Simulation summary

r2SCAN gives the (111) surface of Mg2C (Fm-3m) (ending in Mg over C, from the bulk band edges) an EA of 1.95 eV.